{"formula": "amorphous phase of InGaZnO4 (3 K/ps quench)", "case": "O atom (bonded to 3 In and 1 Ga at 1.89 to 2.31 Å), undefected host, quenched structure no. 5", "xc": "r2SCAN", "remark": "such values missed their lab check; a learned potential made the glass", "nuclear quadrupole coupling constant C_Q of ¹⁷O [MHz]": 2.97, "ηQ": 0.47}
{"formula": "amorphous InGaZnO_x (In/Ga/Zn molar ratio 4/1/1)", "case": "O atom (bonded to 4 In; 2.80 Å from the defect) at an O vacancy holding two H (charge +2; as one H on metal and a hydroxyl; the missing O was bonded to 4 In; nearest metals In at 2.1 Å, In at 2.2 Å, In at 2.3 Å, In at 2.7 Å and In at 3.6 Å)", "xc": "r2SCAN", "remark": "such values missed their lab check; a learned potential made the glass; includes a lasting rearrangement of the glass; the sign means little, as η is near 1", "nuclear quadrupole coupling constant C_Q of ¹⁷O [MHz]": 3.93, "ηQ": 0.92}
{"formula": "amorphous InGaZnO_x (In/Ga/Zn molar ratio 2/2/1)", "case": "O atom (bonded to 1 Ga and 2 Zn; 3.99 Å from the defect) at interstitial H (charge +1; as a hydroxyl; nearest metals Ga at 2.3 Å, Ga at 2.5 Å, Zn at 2.6 Å, In at 2.7 Å and Zn at 3.2 Å)", "xc": "r2SCAN", "remark": "such values missed their lab check; a learned potential made the glass", "nuclear quadrupole coupling constant C_Q of ¹⁷O [MHz]": 5.17, "ηQ": 0.14}
{"formula": "amorphous InGaZnO_x (In/Ga/Zn molar ratio 3/1/2)", "case": "O atom (bonded to 2 In and 1 Zn; 3.09 Å from the defect) at an O vacancy holding two H (charge +2; as one H on metal and a hydroxyl; the missing O was bonded to 4 In; nearest metals In at 2.0 Å, In at 2.2 Å, In at 2.3 Å, In at 2.5 Å and Ga at 3.5 Å)", "xc": "r2SCAN", "remark": "such values missed their lab check; a learned potential made the glass; includes a lasting rearrangement of the glass", "nuclear quadrupole coupling constant C_Q of ¹⁷O [MHz]": 5.34, "ηQ": 0.58}
{"formula": "amorphous In-Ga-Zn oxide (In:Ga:Zn = 2:1:1)", "case": "O atom (bonded to 2 In and 1 Zn; to 2 In, 1 Ga and 1 Zn without the defect; 3.82 Å from the defect) at interstitial H (charge +1; as a hydroxyl; nearest metals In at 2.5 Å, Ga at 2.7 Å, In at 2.7 Å, In at 2.8 Å and In at 3.1 Å)", "xc": "r2SCAN", "remark": "such values missed their lab check; a learned potential made the glass", "nuclear quadrupole coupling constant C_Q of ¹⁷O [MHz]": 4.61, "ηQ": 0.41}
{"formula": "amorphous InGaZnO_x (In/Ga/Zn molar ratio 5/1/3)", "case": "O atom (bonded to 2 In, 1 Ga and 1 Zn at 1.83 to 2.40 Å), undefected host, quenched structure no. 1", "xc": "r2SCAN with semicore states", "remark": "such values missed their lab check; a learned potential made the glass", "nuclear quadrupole coupling constant C_Q of ¹⁷O [MHz]": 1.77}
{"formula": "amorphous In-Ga oxide (In:Ga = 1:5)", "case": "O atom (bonded to 1 In and 2 Ga at 1.81 to 2.07 Å), defect-free, quenched sample 2", "xc": "r2SCAN with semicore states", "remark": "such values missed their lab check; a learned potential made the glass", "nuclear quadrupole coupling constant C_Q of ¹⁷O [MHz]": 5.30}
{"formula": "amorphous InGaZnO_x (In/Ga/Zn molar ratio 1/1/2)", "case": "O atom (bonded to 1 Ga and 2 Zn at 1.83 to 1.95 Å), undefected host, quenched structure no. 4", "xc": "LAK on r2SCAN geometries", "remark": "such values missed their lab check; a learned potential made the glass", "nuclear quadrupole coupling constant C_Q of ¹⁷O [MHz]": 4.61}
{"formula": "amorphous In-Ga-Zn oxide (In:Ga:Zn = 2:3:1)", "case": "O atom (bonded to 2 In and 1 Ga at 1.84 to 2.11 Å), defect-free, quenched sample 1", "xc": "HSE06 on r2SCAN geometries", "remark": "such values missed their lab check; a learned potential made the glass", "nuclear quadrupole coupling constant C_Q of ¹⁷O [MHz]": 5.86}
{"formula": "amorphous In-Zn oxide (In:Zn = 1:3)", "case": "O atom (bonded to 1 In and 3 Zn; 2.95 Å from the defect) at an O vacancy (charge +2; the missing O was bonded to 2 In and 1 Zn; nearest metals In at 2.3 Å, Zn at 2.3 Å, In at 2.7 Å, Zn at 2.8 Å and Zn at 2.9 Å)", "xc": "LAK on r2SCAN geometries", "remark": "such values missed their lab check; a learned potential made the glass", "nuclear quadrupole coupling constant C_Q of ¹⁷O [MHz]": 2.66}